Simulation summary

crystal	space group	system	theory	surface energy σ [J/m2]
(001)-oriented tetragonal Y-Rh-Zn compound YRh2Zn4 surface	No. 136	10.3 Å film	PET-MAD-S 1.6 (machine-learned potential)	1.43
CaZnO2	Pnma	(001) surface, 10.7 Å film	r2SCAN+D3(BJ)-ATM	1.56